[TASK] Ga2AlBP4 (P3m1), under biaxial strain of +1.5% in the (10-10) plane: theoretical bandgap energy = 1.1 eV
[HSE12] Ta3NbCo4Ge4 (P-43m), +1% uniaxial strain along [110]: theoretical bandgap energy = 1.9 eV
[TASK] gallium aluminum phosphide GaAl2P3 (P3m1), under biaxial strain of -3.6% in the (0001) plane: theoretical bandgap energy = 1.9 eV
[HSE06] MoPt2 (Immm), -1% uniaxial strain along [010]: theoretical bandgap energy = 0.0 eV
[HISS+SOC] CaLu2SbN (P4/mmm), on the lattice of CaLa2SbN: theoretical bandgap energy = 0.0 eV
[GW (G₀W₀@r2SCAN)] Zn2Si2PAs3 (C2), under biaxial strain of +1% in the (001) plane: theoretical bandgap energy = 1.8 eV
[HSE03] Si3CSn2 (Imm2): theoretical bandgap energy = 0.0 eV
[HISS] ScFClI (R3m): theoretical bandgap energy = 2.9 eV
[HSE06] silver cadmium gallium selenide AgCd2GaSe4 (I-42m): theoretical bandgap energy = 1.4 eV [measured: AgCd2GaSe4 (phase not stated): band gap 1.74 eV (77 K, approximate value)]
[HSE06] dinickel boride (I4/mcm): theoretical bandgap energy = 0.0 eV [measured: band gap 0 eV (metallic, no gap)]
[PBE0] K2BaCdBiSb (I212121): theoretical bandgap energy = 1.3 eV
[rev-vdW-DF2] CdHg3ZnSe5 (Imm2), at 8 GPa: theoretical bandgap energy = 0.0 eV
[HSE06] lead niobium oxide Pb3Nb2O8 (R-3m): theoretical bandgap energy = 4.1 eV [measured: Pb3Nb2O8 (phase not stated): band gap 2.72 eV]
[r2SCAN+SOC] Mg-Pt-Cu compound Mg4PtCu (I422): theoretical bandgap energy = 0.0 eV
[HISS+SOC] Ag-Ta-Pt compound AgTaPt2 (Pmm2): theoretical bandgap energy = 0.0 eV
[AM05] strontium ruthenium phosphide SrRuP (P4/nmm): theoretical bandgap energy = 0.0 eV